Relaxed structures from a DFT study of these cases:
- an O vacancy with added S near the interface of amorphous SiO2 on amorphous InGaZnO4
- an O vacancy near the interface of amorphous SiO2 on amorphous InGaZnO4

They can include metastable forms and reference structures, such as a clean host or a free molecule. Learned potentials proposed many of the starting structures, and made any amorphous part.

A periodic cell (Ga20In20O149SSi35Zn20, charge +4, net moment 2 μB), relaxed in r2SCAN:
245
Lattice="11 0 0 0 11 0 0 0 26.3236" pbc="T T T"
Si 9.342 10.121 0.137
O 7.651 9.917 0.309
O 4.703 10.193 0.287
O 6.747 1.841 0.414
Zn 0.583 5.696 0.453
O 9.769 0.554 0.625
Zn 8.835 2.156 0.617
O 4.687 3.699 0.576
O 1.644 7.414 0.57
O 2.155 2.467 0.728
Ga 6.295 0.129 0.795
O 2.032 10.356 0.846
In 5.468 5.698 0.873
O 9.674 5.907 0.905
O 10.14 9.033 1.084
O 6.745 7.343 1.335
In 8.912 7.515 1.797
Zn 3.017 3.842 1.94
Ga 0.942 8.772 1.85
In 1.806 1.004 2.183
O 9.043 3.238 2.204
O 1.103 4.725 2.175
Zn 4.426 9.505 2.5
O 4.287 5.431 2.641
O 6.002 10.823 2.56
Ga 10.706 3.622 2.819
O 2.593 8.501 2.869
O 5.94 2.818 3.14
O 10.843 7.52 3.103
O 0.657 10.275 3.22
O 3.41 10.989 3.345
O 0.486 2.065 3.412
Zn 7.796 2.459 3.406
O 3.179 2.589 3.48
Zn 6.538 7.39 3.454
O 8.141 8.546 3.508
Zn 3.575 7.001 3.639
Ga 5.454 4.456 3.772
O 6.967 5.543 3.801
Zn 0.787 5.954 3.771
Zn 7.381 10.293 3.851
In 4.979 1.217 4.043
O 5.013 8.315 4.105
O 8.506 0.839 4.211
Ga 2.193 9.887 4.199
O 10.365 4.601 4.425
In 10.581 0.608 4.656
In 9.756 8.199 4.808
O 2.347 6.239 4.947
Ga 2.469 2.242 5.146
In 8.417 4.827 5.194
O 6.168 10.918 5.323
O 1.68 0.576 5.495
O 7.228 3.13 5.507
O 4.767 4.745 5.472
O 2.623 9.078 5.771
O 10.019 9.942 5.832
O 8.449 6.815 5.938
Zn 5.091 9.354 5.912
O 4.17 1.885 5.987
O 1.774 3.639 6.135
O 0.037 7.168 6.135
Zn 10.845 3.692 6.229
In 7.898 1.228 6.319
O 10.059 1.904 6.272
Ga 3.073 5.014 6.306
Ga 1.804 7.543 6.345
Ga 5.527 3.513 6.728
Zn 6.665 6.506 6.735
O 6.146 8.229 7.139
O 9.419 4.706 7.239
In 2.103 10.601 7.341
Ga 9.799 6.591 7.438
O 2.71 6.443 7.51
O 6.133 1.942 7.623
O 6.625 4.838 7.595
Zn 10.328 9.638 7.716
O 4.232 10.166 7.688
Ga 4.573 1 7.753
O 3.898 4.042 7.776
O 7.732 10.831 7.962
Ga 7.472 9.031 8.13
Zn 10.453 1.747 8.25
O 9.125 8.207 8.242
O 1.359 8.763 8.196
O 0.362 0.092 8.476
O 2.866 1.375 8.532
O 8.596 2.243 8.485
Ga 7.927 3.967 8.596
Ga 2.55 3.203 8.653
O 0.037 6.177 8.81
O 0.698 3.295 8.89
S 4.822 6.842 9.124
Ga 7.08 1.215 9.245
In 1.777 7.057 9.322
Ga 10.669 4.616 9.682
O 5.182 0.695 9.757
O 8.854 4.935 9.911
O 6.837 8.922 9.9
In 4.866 9.632 9.891
O 6.727 3.174 9.96
Zn 0.987 9.812 10.046
O 3.745 6.393 10.12
O 3.338 3.34 10.465
In 3.257 1.193 10.83
O 2.951 10.111 10.766
O 7.754 0.559 10.89
Zn 5.207 3.975 10.928
O 10.366 10.33 10.928
O 6.228 5.844 11.136
O 1.376 8.069 11.113
In 8.429 9.563 11.17
O 0.434 5.009 11.338
O 9.837 2.547 11.371
Ga 8.055 5.744 11.383
In 7.799 2.499 11.671
Zn 1.872 3.746 11.67
Ga 10.619 0.948 11.805
O 1.345 1.713 11.849
O 8.976 7.306 11.773
O 4.823 8.505 12.065
O 5.812 2.673 12.449
In 0.244 6.906 12.427
Ga 5.347 6.737 12.469
Zn 10.209 3.966 12.703
O 8.07 4.4 12.704
In 2.71 8.943 12.761
O 3.62 1.233 12.951
O 4.355 5.35 13.012
O 7.664 9.416 13.215
O 9.931 0.146 13.413
O 5.986 0.198 13.417
O 2.215 6.845 13.386
Si 5.106 1.567 13.486
O 2.187 4.093 13.542
Ga 5.763 9.338 13.549
Zn 8.723 7.875 13.689
O 10.571 8.495 13.692
O 1.42 10.366 13.704
O 10.297 5.624 13.773
Si 2.984 5.47 13.913
In 1.865 1.926 14.035
O 6.288 7.377 14.031
Zn 7.931 0.174 14.096
O 10.812 2.71 14.11
Si 10.895 10.016 14.143
O 8.193 2.097 14.259
In 6.691 3.659 14.402
O 4.109 9.277 14.493
O 5.191 2.32 14.876
Si 9.551 2.577 15.096
Si 9.714 5.545 15.268
O 8.475 6.682 15.274
O 9.044 4.083 15.546
O 3.342 5.615 15.474
Si 6.796 6.659 15.454
O 6.29 5.183 15.576
O 10.425 10.127 15.704
O 2.052 2.121 16.001
Si 4.05 9.772 16.08
O 5.47 10.556 16.217
O 9.843 1.621 16.34
O 10.88 5.838 16.287
O 2.757 10.661 16.37
O 7.954 10.877 16.397
Si 9.573 0.061 16.718
O 6.409 7.56 16.706
Si 3.528 5.106 17.009
Si 2.446 1.076 17.148
O 4.36 3.74 17.067
O 4.064 8.567 17.133
Si 6.539 0.214 17.239
O 6.304 1.809 17.379
O 2.031 4.961 17.624
Si 0.532 5.553 17.742
Si 5.158 7.566 17.784
O 4.42 6.149 17.879
O 3.785 1.421 18.008
Si 4.949 2.545 17.962
O 1.246 0.922 18.207
O 9.924 10.754 18.24
O 0.557 7.024 18.397
O 10.56 4.54 18.54
O 6.524 10.541 18.701
Si 10.935 0.714 19.113
O 5.804 8.078 19.176
O 10.07 2.062 19.336
O 5.368 3.114 19.415
O 2.637 8.043 19.689
Si 10.344 3.571 19.822
Si 1.166 7.381 19.837
Si 5.907 9.571 19.856
O 4.377 9.924 20.259
O 3.145 4.069 20.412
O 0.343 0.054 20.51
O 0.208 8.431 20.595
O 0.687 3.489 20.705
Si 4.72 3.874 20.675
O 1.298 6.016 20.674
O 9.124 4.134 20.751
O 5.316 5.37 20.89
Si 3.389 8.818 20.903
Si 1.794 4.558 21.129
O 6.722 9.662 21.239
Si 0.685 9.758 21.401
O 4.152 7.683 21.796
O 2.263 9.608 21.753
O 4.948 3.005 22.018
Si 5.077 6.395 22.118
Si 8.834 3.939 22.328
O 6.544 6.925 22.512
O 7.522 3.049 22.575
O 1.979 4.645 22.726
Si 6.78 10.332 22.741
O 6.081 0.791 22.754
O 10.902 9.851 22.791
O 8.97 8.028 22.921
Si 6.096 2.381 22.962
O 10.17 3.328 22.999
O 8.369 10.605 22.973
O 8.602 5.376 23.157
Si 7.92 6.878 23.303
O 4.425 5.533 23.363
Si 9.468 9.514 23.397
Si 2.991 4.976 23.919
O 6.175 9.411 23.919
O 5.743 2.744 24.512
Si 10.636 3.313 24.551
O 0.799 2.216 24.787
O 3.032 3.602 24.801
O 2.45 6.231 24.822
O 7.646 6.929 24.927
O 9.649 9.56 24.994
O 0.003 4.8 25.125
O 2.884 9.011 25.124
O 3.054 0.835 25.207
O 9.206 3.065 25.325
Si 2.29 2.288 25.427
In 8.776 5.16 25.559
In 6.272 8.415 25.687
Si 2.836 7.497 25.752
Si 3.142 10.39 25.961
Si 5.963 3.134 26.053
O 6.915 4.471 26.223
O 4.417 7.259 26.227

A periodic cell (Ga20In20O149SSi35Zn20, charge +2), relaxed in r2SCAN:
245
Lattice="11 0 0 0 11 0 0 0 26.3236" pbc="T T T"
O 4.774 10.241 0.013
Si 9.341 10.091 0.105
O 7.654 9.968 0.237
O 6.733 1.861 0.407
O 9.834 0.544 0.452
Zn 8.836 2.104 0.539
Zn 0.502 5.716 0.459
O 4.662 3.727 0.571
O 1.547 7.443 0.559
Ga 6.261 0.133 0.714
O 2.123 2.462 0.695
O 2.171 10.402 0.85
In 5.444 5.756 0.928
O 9.608 5.963 0.91
O 6.682 7.425 1.148
O 10.051 9.033 1.147
In 8.72 7.528 1.777
Zn 2.967 3.834 1.9
Ga 0.847 8.698 1.924
O 9.013 3.208 2.101
O 1.022 4.689 2.135
In 1.844 0.982 2.182
O 5.928 10.738 2.463
O 4.194 5.391 2.619
Zn 4.452 9.386 2.636
Ga 10.64 3.567 2.799
O 2.592 8.446 2.869
O 5.887 2.768 3.068
O 0.659 10.261 3.147
O 10.792 7.518 3.16
Zn 7.765 2.502 3.345
O 0.447 2.025 3.373
O 3.118 2.488 3.392
O 3.435 10.887 3.446
O 8.058 8.532 3.491
O 6.935 5.441 3.596
Ga 5.402 4.41 3.704
Zn 0.671 5.892 3.717
Zn 3.538 6.938 3.669
Zn 7.412 10.32 3.687
In 4.978 1.179 4.008
O 8.527 0.846 4.069
Zn 6.663 7.279 4.184
O 4.996 8.212 4.246
Ga 2.133 9.826 4.203
O 10.241 4.55 4.399
In 10.56 0.573 4.63
O 2.252 6.112 4.865
In 9.619 8.132 4.863
Ga 2.453 2.163 5.097
In 8.28 4.843 5.249
O 6.26 10.927 5.222
O 7.185 3.066 5.421
O 4.707 4.682 5.404
O 1.636 0.526 5.453
O 8.008 6.859 5.691
O 2.237 8.943 5.762
O 9.957 9.911 5.798
O 4.184 1.91 5.915
Zn 5.162 9.403 5.883
O 1.716 3.53 6.078
In 7.862 1.159 6.213
O 9.963 1.892 6.24
Zn 10.78 3.677 6.18
O 10.84 7.02 6.155
Ga 1.636 7.328 6.248
Ga 3.019 4.89 6.264
Ga 5.486 3.424 6.65
Zn 6.476 6.564 7.123
O 9.374 4.777 7.221
O 6.217 8.382 7.172
O 4.114 10.224 7.302
In 2.038 10.497 7.314
O 2.359 6.166 7.431
O 6.64 4.761 7.454
O 6.136 1.86 7.586
Ga 4.553 0.932 7.728
O 3.89 3.959 7.747
Ga 9.938 6.513 7.698
Zn 10.321 9.608 7.697
O 7.878 10.82 7.927
Zn 10.387 1.722 8.218
O 9.14 8.128 8.177
Ga 7.534 9.043 8.231
O 1.298 8.722 8.33
O 0.322 0.091 8.393
O 2.876 1.321 8.541
O 8.568 2.277 8.582
Ga 2.507 3.142 8.635
Ga 7.891 3.988 8.592
O 0.653 3.265 8.841
S 4.617 7.21 9.006
O 0.109 6.158 9.065
Ga 7.106 1.09 9.179
In 1.997 6.997 9.343
O 5.227 0.474 9.637
Ga 10.704 4.519 9.823
O 6.574 3.358 9.876
O 8.871 4.933 9.912
O 7.051 9.002 10.013
In 4.938 9.412 10.099
Zn 1.045 9.734 10.076
O 3.867 6.161 10.157
Zn 5.046 4.459 10.313
O 3.316 3.313 10.406
In 3.345 1.185 10.812
O 7.766 0.654 10.89
O 2.98 10.137 10.874
O 10.455 10.414 10.907
O 6.35 5.995 11.138
O 1.488 8.038 11.161
O 9.839 2.616 11.343
In 8.542 9.68 11.259
Ga 8.134 5.817 11.398
In 7.746 2.668 11.484
O 0.477 4.93 11.456
Zn 1.996 3.763 11.736
Ga 10.666 1.038 11.781
O 9.128 7.314 11.817
O 1.389 1.759 11.879
O 4.874 8.522 12.167
In 0.321 6.886 12.427
O 5.92 2.605 12.506
Ga 5.392 6.737 12.464
O 8.125 4.435 12.698
Zn 10.205 3.96 12.775
In 2.731 8.978 12.804
O 3.676 1.222 12.938
O 4.483 5.372 13.168
O 7.746 9.44 13.268
O 9.958 0.177 13.368
O 2.287 6.845 13.438
O 6.013 0.158 13.505
Si 5.153 1.547 13.513
O 2.29 4.097 13.61
Ga 5.832 9.308 13.649
Zn 8.826 7.899 13.712
O 10.675 8.543 13.688
O 10.357 5.653 13.815
O 1.465 10.456 13.769
Zn 7.969 0.282 14.012
In 1.911 1.902 14.039
Si 3.065 5.489 13.981
O 6.35 7.399 14.088
Si 10.93 10.074 14.137
O 10.835 2.704 14.157
In 6.629 3.694 14.293
O 8.206 2.159 14.387
O 4.132 9.272 14.556
O 5.169 2.322 14.898
Si 9.58 2.622 15.169
Si 9.793 5.587 15.309
O 8.555 6.728 15.321
Si 6.876 6.657 15.484
O 9.166 4.135 15.649
O 6.416 5.165 15.597
O 3.371 5.66 15.557
O 10.425 10.172 15.689
O 2.081 2.091 16.017
Si 4.08 9.763 16.131
O 10.978 5.921 16.303
O 5.489 10.564 16.271
O 9.889 1.651 16.408
O 2.779 10.63 16.457
O 7.983 10.894 16.456
Si 9.596 0.088 16.733
O 6.474 7.526 16.764
O 4.383 3.76 17.107
Si 3.565 5.132 17.073
Si 2.482 1.073 17.178
O 4.124 8.553 17.18
Si 6.572 0.238 17.262
O 6.338 1.83 17.407
O 2.071 4.996 17.707
Si 0.572 5.597 17.765
Si 5.221 7.56 17.827
O 3.823 1.43 18.031
Si 4.982 2.556 17.978
O 4.472 6.151 17.96
O 9.985 10.748 18.246
O 1.3 0.949 18.267
O 0.572 7.063 18.436
O 10.574 4.576 18.528
O 6.552 10.573 18.73
Si 10.964 0.728 19.124
O 5.855 8.098 19.22
O 10.092 2.076 19.325
O 5.393 3.115 19.443
O 2.657 8.118 19.696
Si 10.34 3.594 19.795
Si 1.206 7.419 19.86
Si 5.955 9.598 19.879
O 4.431 9.953 20.31
O 3.129 4 20.414
O 0.336 0.076 20.539
O 0.242 8.445 20.642
O 0.662 3.539 20.705
Si 4.706 3.856 20.691
O 9.096 4.133 20.702
O 1.387 6.047 20.673
O 5.25 5.371 20.902
Si 3.411 8.865 20.927
Si 1.806 4.566 21.126
O 6.806 9.717 21.235
Si 0.701 9.789 21.432
O 4.133 7.704 21.813
O 2.286 9.668 21.768
O 4.936 2.996 22.039
Si 5.054 6.409 22.124
Si 8.818 3.956 22.285
O 6.54 6.927 22.441
O 7.51 3.061 22.541
O 1.984 4.658 22.721
O 6.107 0.801 22.796
O 8.965 8.039 22.843
O 10.913 9.865 22.819
Si 6.814 10.345 22.753
Si 6.099 2.395 22.981
O 10.155 3.353 22.958
O 8.596 5.396 23.074
O 8.392 10.614 23.06
Si 7.915 6.889 23.242
O 4.409 5.572 23.388
Si 9.482 9.484 23.414
O 6.172 9.358 23.84
Si 2.966 5.016 23.933
O 5.754 2.79 24.518
Si 10.59 3.357 24.521
O 0.764 2.274 24.752
O 3.006 3.639 24.805
O 2.382 6.271 24.801
O 7.636 6.934 24.851
O 9.674 9.411 25.006
O 3.004 0.867 25.116
O 10.938 4.847 25.102
O 2.815 9.031 25.094
O 9.153 3.1 25.274
Si 2.254 2.31 25.399
In 8.726 5.196 25.565
In 6.212 8.43 25.64
Si 2.76 7.532 25.756
Si 3.165 10.427 25.887
Si 5.949 3.171 26.072
O 6.885 4.512 26.249
O 4.317 7.271 26.246

A periodic cell (Ga20In20O149SSi35Zn20, charge +5, net moment 1 μB), relaxed in r2SCAN:
245
Lattice="11 0 0 0 11 0 0 0 26.3236" pbc="T T T"
Si 9.325 10.21 0.122
O 4.729 10.322 0.073
O 7.664 10.154 0.233
O 6.689 1.948 0.5
Zn 0.421 5.823 0.474
O 1.593 7.496 0.517
O 9.91 0.647 0.642
Zn 8.734 2.218 0.625
O 4.588 3.744 0.656
O 1.941 10.355 0.702
Ga 6.211 0.217 0.792
O 2.068 2.446 0.771
In 5.354 5.843 0.864
O 9.489 6.117 0.896
O 9.998 9.109 1.128
O 6.444 7.739 1.26
In 0.866 0.894 1.586
Ga 0.864 8.782 1.737
In 8.567 7.636 1.792
Zn 2.91 3.791 2.026
O 1.011 4.762 2.058
O 9.034 3.287 2.183
Zn 5.265 8.931 2.484
O 3.256 8.758 2.643
O 6.076 10.751 2.568
O 4.417 5.577 2.686
Ga 10.692 3.66 2.825
O 0.064 7.581 2.998
O 0.813 10.238 3.086
O 0.471 2.036 3.269
O 5.913 2.849 3.263
Zn 7.832 2.611 3.489
O 8.224 8.563 3.589
O 3.305 0.68 3.671
Zn 0.828 5.957 3.673
Zn 3.776 7.173 3.66
Ga 5.556 4.584 3.781
Ga 2.536 9.991 3.826
O 7.112 5.587 3.901
Zn 7.625 10.336 3.868
O 2.905 3.623 4.008
In 5.272 1.087 4.127
O 8.59 0.956 4.187
O 10.45 4.588 4.439
O 5.316 8.22 4.388
In 10.667 0.715 4.731
O 2.397 6.378 4.736
In 10.059 8.267 4.707
Zn 6.974 7.388 4.845
Ga 2.653 2.053 4.897
In 8.503 4.963 5.368
O 6.385 10.863 5.402
O 4.891 4.742 5.537
O 2.577 9.191 5.499
O 7.385 3.138 5.561
Ga 3.04 4.877 5.601
O 1.544 0.879 5.725
O 10.018 10.021 5.744
O 8.656 7.019 5.8
O 4.297 2.013 6.01
Zn 5.169 9.317 6.031
O 0.267 7.211 6.073
Zn 10.872 3.691 6.228
Ga 2.058 7.569 6.343
In 7.97 1.187 6.413
O 10.034 1.924 6.389
O 1.858 3.651 6.43
Ga 5.783 3.418 6.544
O 6.152 7.961 7.148
O 9.612 4.861 7.183
O 3.18 6.236 7.228
In 2.045 10.518 7.209
Ga 10.01 6.724 7.383
O 4.216 10.177 7.537
O 6.162 1.884 7.672
Zn 9.913 9.908 7.677
Ga 4.58 0.973 7.753
O 6.324 4.723 7.804
Zn 5.144 6.404 7.849
O 1.765 8.611 8.02
O 7.903 10.657 7.988
Ga 2.076 3.019 8.13
Ga 7.45 8.777 8.155
O 9.206 8.19 8.269
Zn 10.313 1.656 8.392
O 0.331 10.961 8.445
O 2.838 1.378 8.477
O 8.469 2.253 8.577
O 0.284 6.24 8.729
Ga 7.57 3.899 8.916
O 0.463 3.172 8.987
In 2.146 7.024 9.286
Ga 7.033 1.16 9.37
S 3.601 4.223 9.445
Ga 10.581 4.751 9.486
O 5.163 0.526 9.676
O 8.768 5.04 9.729
O 4.262 7.33 9.657
In 4.748 9.436 9.755
O 6.821 8.85 9.901
Zn 0.929 9.684 9.971
O 2.499 5.089 10.166
O 6.623 3.006 10.269
O 3.826 3.181 10.625
In 3.212 1.093 10.723
O 2.835 10.082 10.656
O 6.305 5.786 10.931
O 10.363 10.298 10.928
O 7.75 0.517 10.982
O 1.38 8.011 11.048
In 8.431 9.477 11.128
O 0.101 4.951 11.305
Ga 8.094 5.784 11.305
Ga 4.94 6.875 11.39
O 9.711 2.398 11.492
Zn 1.628 3.774 11.55
Zn 5.444 4.117 11.66
O 9.011 7.315 11.74
O 1.329 1.772 11.763
Ga 10.647 0.856 11.864
In 7.698 2.378 11.997
O 4.773 8.611 12.007
In 0.185 6.896 12.349
O 8.175 4.405 12.534
O 4.287 5.584 12.589
Zn 10.077 3.951 12.67
In 2.672 8.96 12.711
O 3.592 1.123 12.812
O 5.825 2.662 12.917
O 7.688 9.398 13.121
O 2.31 4.082 13.349
O 2.155 6.855 13.362
O 5.974 0.089 13.469
O 9.909 0.114 13.466
Ga 5.782 9.149 13.538
Si 4.997 1.371 13.56
Si 3.047 5.517 13.702
Zn 8.626 7.814 13.692
O 10.522 8.437 13.691
O 1.366 10.35 13.659
O 10.333 5.532 13.764
In 1.914 1.978 13.957
O 10.758 2.681 14.029
Zn 7.926 0.08 14.082
O 6.404 7.477 14.159
Si 10.868 9.946 14.153
O 8.089 2.059 14.423
O 4.07 9.291 14.45
O 4.718 1.899 15.035
Si 9.55 2.542 15.105
In 6.326 3.125 15.335
O 6.366 5.067 15.257
O 3.514 5.503 15.266
Si 9.742 5.487 15.271
O 8.526 6.603 15.305
Si 6.837 6.559 15.417
O 9.129 4.024 15.639
O 10.424 10.04 15.728
O 1.952 2.063 15.942
Si 4.049 9.727 16.037
O 10.938 5.828 16.245
O 5.478 10.497 16.239
O 9.906 1.557 16.311
O 2.772 10.617 16.413
O 7.96 10.873 16.402
Si 9.594 0.014 16.712
Si 3.578 5.088 16.846
O 6.479 7.267 16.812
O 4.535 3.747 16.963
O 4.121 8.477 17.03
Si 2.395 1.049 17.102
Si 6.544 0.178 17.215
O 6.277 1.838 17.285
O 2.085 4.841 17.421
Si 0.616 5.502 17.668
O 4.354 6.107 17.839
Si 5.177 7.495 17.761
O 3.712 1.48 17.988
Si 4.896 2.543 17.995
O 1.213 0.918 18.185
O 0.732 6.962 18.329
O 9.895 10.749 18.251
O 10.641 4.538 18.528
O 6.498 10.634 18.713
Si 10.903 0.729 19.1
O 5.782 8.119 19.139
O 10.044 2.086 19.317
O 5.343 3.107 19.427
O 2.7 8.053 19.671
Si 10.335 3.592 19.812
Si 1.239 7.369 19.791
Si 5.902 9.602 19.833
O 4.389 9.968 20.275
O 3.103 4.008 20.385
O 0.31 0.073 20.498
O 0.246 8.429 20.497
O 0.645 3.493 20.735
Si 4.673 3.88 20.692
O 9.111 4.177 20.739
O 1.347 6.024 20.672
O 5.227 5.393 20.879
Si 3.397 8.855 20.897
Si 1.777 4.546 21.123
O 6.767 9.743 21.182
Si 0.674 9.752 21.342
O 2.249 9.64 21.714
O 4.138 7.732 21.818
O 4.914 3.048 22.052
Si 5.038 6.426 22.113
Si 8.804 4.024 22.322
O 6.524 6.94 22.451
O 7.478 3.158 22.591
O 1.973 4.612 22.718
O 10.896 9.815 22.736
Si 6.8 10.414 22.679
O 6.104 0.872 22.763
Si 6.076 2.457 23.004
O 10.124 3.405 23.021
O 8.923 8.094 22.99
O 8.382 10.676 22.969
O 8.572 5.455 23.169
Si 7.856 6.945 23.313
O 4.387 5.586 23.377
Si 9.472 9.577 23.393
O 6.152 9.443 23.784
Si 2.935 5.054 23.911
O 5.72 2.814 24.565
Si 10.549 3.406 24.58
O 2.313 6.344 24.705
O 0.725 2.33 24.858
O 2.967 3.729 24.877
O 7.507 6.997 24.924
O 2.869 9.092 25.033
O 9.73 9.724 24.985
O 2.981 0.939 25.17
O 10.861 4.904 25.16
O 9.113 3.121 25.34
Si 2.242 2.39 25.455
In 8.662 5.239 25.564
Si 2.752 7.58 25.649
In 6.091 8.549 25.562
Si 3.124 10.472 25.881
Si 5.871 3.222 26.121
O 4.32 7.278 26.079
O 6.804 4.582 26.297

A periodic cell (Ga20In20O149SSi35Zn20, charge +6), relaxed in r2SCAN:
245
Lattice="11 0 0 0 11 0 0 0 26.3236" pbc="T T T"
O 4.805 10.19 0.021
Si 9.575 10.222 0.19
O 7.925 10.051 0.442
O 6.8 1.808 0.521
O 1.627 7.379 0.477
Zn 8.852 2.106 0.644
Zn 0.358 5.818 0.565
Ga 6.354 0.041 0.705
O 2.04 10.283 0.669
O 10.142 0.635 0.77
O 2.143 2.431 0.766
O 4.733 3.581 0.762
In 5.415 5.719 0.9
O 9.425 6.11 0.93
O 10.229 9.008 1.053
O 6.318 7.697 1.151
In 8.467 7.82 1.415
In 1.14 0.839 1.694
Ga 1.057 8.671 1.787
Zn 2.861 3.844 1.968
O 0.929 4.636 2.097
O 9.027 3.044 2.307
Zn 5.027 8.832 2.302
O 6.03 10.557 2.457
O 4.191 5.494 2.567
O 2.992 8.7 2.651
Ga 10.681 3.492 2.883
O 0.237 7.492 3.043
O 0.728 10.204 3.063
O 3.124 0.595 3.353
O 8.198 8.412 3.38
O 0.664 2.004 3.45
Zn 7.77 2.349 3.542
Zn 3.59 7.101 3.612
O 5.842 2.595 3.669
Ga 5.148 4.351 3.735
O 6.779 5.301 3.688
Zn 0.763 5.803 3.726
Zn 7.504 10.11 3.824
O 3.153 3.527 3.948
In 5.063 0.702 3.954
Ga 2.351 9.959 3.983
O 8.57 0.677 4.218
O 5.194 8.101 4.206
Zn 6.839 7.189 4.414
O 10.342 4.436 4.469
In 10.663 0.429 4.649
In 9.926 7.983 4.593
Ga 2.477 1.955 4.691
O 2.369 6.155 4.738
In 8.317 4.83 5.078
O 6.243 10.631 5.296
O 1.68 0.447 5.471
O 2.661 8.916 5.489
O 7.498 2.951 5.634
O 8.4 6.824 5.55
O 4.91 4.503 5.698
O 10.348 9.653 5.672
O 4.142 1.669 5.846
Ga 3.047 4.766 5.752
Ga 5.662 2.83 5.989
O 0.089 6.79 5.981
Zn 5.064 9.11 5.97
Zn 10.704 3.471 6.175
O 10.172 1.645 6.328
O 1.79 3.435 6.293
Ga 1.855 7.351 6.271
In 8.034 0.918 6.381
O 9.209 4.609 7.13
O 2.994 6.106 7.206
O 6.007 7.801 7.152
In 2.007 10.279 7.177
Ga 9.97 6.38 7.43
O 6.076 1.683 7.473
Zn 10.002 9.495 7.567
O 4.139 10.024 7.588
O 8.114 10.252 7.618
Ga 4.433 0.848 7.695
Zn 4.741 6.641 7.934
O 1.527 8.361 7.859
Ga 7.415 8.574 8.045
Ga 1.97 2.931 8.059
O 9.126 7.821 8.194
O 2.724 1.306 8.402
Zn 10.372 1.317 8.376
O 8.538 1.901 8.367
O 0.34 10.673 8.405
Ga 8.225 3.739 8.554
O 0.353 5.845 8.609
O 4.743 4.75 8.774
O 0.352 3.017 8.902
Ga 6.807 1.397 9.286
In 1.952 7.001 9.336
S 3.566 4.124 9.378
O 5.034 0.623 9.611
O 6.831 3.256 9.677
O 8.927 5.044 9.699
O 4.069 7.474 9.713
Ga 10.722 4.563 9.763
O 6.8 8.941 9.775
In 4.723 9.53 9.798
Zn 0.847 9.802 10.142
O 2.744 5.123 10.208
O 3.963 3.151 10.44
In 3.173 1.191 10.788
O 2.768 10.187 10.756
O 10.255 10.633 10.831
O 7.54 0.732 10.857
O 1.269 8.084 11.01
In 8.332 9.752 10.996
O 6.326 6.048 11.127
Ga 8.134 5.993 11.127
O 9.731 2.696 11.337
O 0.276 5.098 11.42
Ga 4.852 7.008 11.388
In 7.663 2.745 11.575
Zn 1.816 3.985 11.744
O 9.041 7.496 11.66
Ga 10.6 1.172 11.804
O 1.352 1.994 11.781
O 4.774 8.787 11.994
O 8.106 4.647 12.437
In 0.145 7.065 12.434
O 5.892 2.901 12.65
Zn 10.04 4.122 12.74
O 4.329 5.922 12.827
In 2.697 9.132 12.794
O 3.631 1.403 12.853
Zn 6.066 4.903 12.877
O 7.662 9.623 12.994
O 5.973 0.35 13.449
O 9.92 0.363 13.392
Si 5.098 1.723 13.483
O 2.38 4.307 13.521
O 2.127 7.081 13.452
Ga 5.796 9.409 13.498
Zn 8.573 8.018 13.615
O 10.456 8.679 13.641
O 1.365 10.541 13.65
Zn 7.931 0.397 13.822
O 10.302 5.748 13.825
Si 3.047 5.771 13.866
In 1.919 2.115 14.007
O 10.794 2.858 14.103
Si 10.841 10.176 14.105
O 6.475 7.771 14.246
O 8.134 2.228 14.528
O 4.112 9.493 14.455
O 4.896 2.316 14.947
O 6.43 5.21 14.867
Si 9.595 2.706 15.177
Si 9.752 5.674 15.327
O 3.531 5.753 15.423
Si 6.858 6.697 15.384
O 8.527 6.78 15.362
In 6.556 3.297 15.56
O 9.105 4.201 15.689
O 10.427 10.268 15.674
O 2.052 2.183 15.977
Si 4.117 9.888 16.056
O 10.954 5.943 16.318
O 5.508 10.718 16.252
O 9.944 1.743 16.407
O 8.005 0.019 16.509
O 2.827 10.729 16.494
Si 9.629 0.179 16.739
O 6.397 7.035 16.867
Si 3.564 5.215 16.967
O 4.253 8.589 16.977
O 4.662 3.962 17.061
Si 2.458 1.18 17.152
Si 6.593 0.319 17.263
O 6.351 1.998 17.347
O 2.075 4.825 17.46
Si 0.624 5.531 17.723
Si 5.164 7.549 17.803
O 3.786 1.639 18.007
O 4.199 6.272 18.013
Si 4.965 2.696 18.056
O 1.291 1.087 18.246
O 10.02 10.813 18.239
O 0.812 6.955 18.435
O 10.618 4.567 18.545
O 6.488 10.764 18.756
Si 10.98 0.792 19.131
O 5.851 8.211 19.114
O 10.06 2.106 19.389
O 5.457 3.187 19.495
Si 10.363 3.621 19.84
O 2.777 8.087 19.751
Si 5.948 9.676 19.846
Si 1.324 7.382 19.885
O 4.446 10.017 20.332
O 3.194 4.065 20.371
O 0.412 0.1 20.503
O 0.323 8.45 20.563
O 0.713 3.53 20.703
Si 4.752 3.946 20.744
O 9.163 4.217 20.79
O 1.449 6.061 20.806
O 5.315 5.457 20.929
Si 3.468 8.901 20.969
Si 1.858 4.544 21.136
O 6.838 9.737 21.186
Si 0.752 9.793 21.371
O 2.319 9.682 21.783
O 4.229 7.792 21.896
O 4.968 3.112 22.108
Si 5.109 6.469 22.171
Si 8.866 4.044 22.368
O 6.583 6.987 22.573
O 6.16 0.895 22.677
O 7.532 3.198 22.658
O 2.086 4.452 22.724
O 10.957 9.877 22.75
Si 6.866 10.441 22.665
Si 6.133 2.459 23.016
O 8.439 10.713 22.962
O 10.185 3.416 23.056
O 9.002 8.138 23.103
O 8.649 5.478 23.231
O 4.444 5.6 23.407
Si 7.949 6.973 23.391
Si 9.545 9.649 23.425
O 6.223 9.539 23.835
Si 2.997 5.009 23.905
O 5.781 2.698 24.602
Si 10.63 3.365 24.608
O 2.27 6.314 24.569
O 0.837 2.312 24.825
O 3.074 3.732 24.942
O 7.566 7.003 25.001
O 2.947 9 25.006
O 9.85 9.902 24.988
O 3.076 0.899 25.178
O 10.901 4.855 25.232
O 9.205 3.028 25.376
In 5.883 8.354 25.387
Si 2.337 2.36 25.451
In 8.714 5.159 25.578
Si 2.732 7.473 25.583
Si 3.19 10.403 25.84
O 4.28 7.07 26.017
Si 5.972 3.095 26.152
O 6.87 4.485 26.286
